Simulation summary

- SiGeN2O (Cc): r2SCAN mean electron effective mass 0.42 electron masses
- Cs3RbCl4 (Im-3m): PBE mean electron effective mass 0.40 electron masses
- SnGeSi2O8 (P1): mBJ mean electron effective mass 1.00 electron masses
- KMg2Zn2AsO3 (Amm2): PBE mean electron effective mass 0.07 electron masses
- ordered BiSbS₁.₅Te₁.₅ (C2/m), 2D sheet, 1-layer-thick film: PBE+D3(BJ) mean electron effective mass 0.13 electron masses
- ordered InBr₀.₂₅Cl₀.₇₅ (Cm): PBE mean electron effective mass 0.29 electron masses
- Al2CS (R3m): PBEsol mean electron effective mass 0.32 electron masses
- IrSbS (Pmn21): LDA mean electron effective mass 0.49 electron masses
- Li₄NF (I4₁/a): PBE mean electron effective mass 0.49 electron masses
- ordered CdSe₀.₁₂₅S₀.₁₂₅Te₀.₇₅ (Cm): PBEsol mean electron effective mass 0.06 electron masses
- Janus SnSSe (P3m1): rev-vdW-DF2 mean electron effective mass 0.32 electron masses
- LuY₃O₆ (Cm): PBE mean electron effective mass 0.83 electron masses
- ordered In₀.₇₅Ga₀.₂₅Se (Pm), 2D sheet, number of layers: 2: PBE+D3(BJ) mean electron effective mass 0.15 electron masses
- ordered Mo₀.₅W₀.₅Se₁.₅Te₀.₅, 2D sheet: PBE mean electron effective mass 0.46 electron masses
- ZnAl2Se4 (I-4): PBE mean electron effective mass 0.18 electron masses
- PtS₂ (P3̄m1), 2D sheet, number of layers: 2: r2SCAN+rVV10 mean electron effective mass 0.39 electron masses
- ordered Na₃OBr₀.₅Cl₀.₅ (Fm3̄m): PW91 mean electron effective mass 0.34 electron masses
- BiSbTe₃ (P2/m): r2SCAN mean electron effective mass 0.11 electron masses
- ZrNBr (Pmmn), sheet, 1 layer: PBE+D3(BJ) mean electron effective mass 0.32 electron masses
- TiHfPbSrO₆ (Pmmm): PBEsol mean electron effective mass 0.70 electron masses
- GeSb₂Se₄ (R3m): rev-vdW-DF2 (remark: doubtful: the gap is so narrow that the bands may be inverted) mean electron effective mass 0.17 electron masses
- ZnGa2S4 (R-3m), sheet, 1 layer: r2SCAN+D3(BJ) mean electron effective mass 0.21 electron masses
- SnZrHf₂O₈ (Immm): LAK mean electron effective mass 0.64 electron masses
- ordered NaTa₀.₅Nb₀.₅O₃ (R3): SCAN mean electron effective mass 0.75 electron masses